Calculated properties

Compound  Symmetry  System  expt.  Functional  Remark  Result
HfPtNiZn intermetallic  I-4m2  -  -  r²SCAN  -  density of states within about 0.2 eV of the Fermi level 0.355 states/eV per atom; mean Fermi velocity 2.749 10⁵ m/s
RuGeSi  P4/nmm  (001) surface, 21.5 Å film  -  r²SCAN  -  surface energy 1.15 J/m²
scandium vanadium fluoride ScVF6  Fm-3m  -  -  PBEsol+DMFT  -  largest lasting moment of a d shell in the paramagnet 1.961 μB; largest instantaneous moment of a d shell 2.079 μB
magnesium niobium carbide Mg2Nb16C9  C2/m  middle pair  -  HSE  doubtful: it includes the strain energy of another functional's geometry  interaction energy of the pair (negative for attraction) -0.221 eV
Sn3Ge11Si2  P3m1  neutral Sn vacancy (site 2 of 3), 48-atom simulation cell, with respect to the elemental phases  -  DFT-LDA  doubtful: it includes the strain energy of another functional's geometry  formation energy 2.20 eV
tantalum molybdenum carbide Ta2Mo2C3  C2/m  (010) face, slab thickness = 4.6 Å  -  GGA-PBEsol  -  work function 4.13 eV
K2NaSbCl6  R3  neutral Sb-on-Cl antisite (site 1 of 2), 30-atom cell  -  HSE  -  calculated widest gap near the Fermi level 2.007 eV; calculated gap between filled and empty levels 2.007 eV
TaNbPd  P4/nmm  -  -  WC  -  density of states within about 0.2 eV of the Fermi level 0.770 states/eV per atom
arsenic pentasulfide (As2S5)  C2/c  I-on-S substitution (site 2 of 3), 1 out of 20  undoped As2S5 (amorphous): optical gap = 2.2 eV (optical absorption edge)  DFT-LDA  -  calculated widest gap near the Fermi level 1.012 eV; calculated gap between filled and empty levels 0.000 eV
CaPd12Sn3 intermetallic  P4/mmm  Au-on-Pd substitution (site 2 of 5), 8.33% Au substitution  -  GGA-PBEsol  -  density of states within about 0.4 eV of the Fermi level 0.399 states/eV per atom
Au6CuIn2  P42/mnm  (001) surface, 8.0 Å film  -  HISS  doubtful  density of states within about 0.2 eV of the Fermi level 0.320 states/eV per atom
yttrium scandium hafnium nitride YSc2Hf3N6  C2/m  neutral Sc vacancy, 36-atom simulation cell, with respect to the elemental phases  -  r²SCAN  doubtful  formation energy 3.37 eV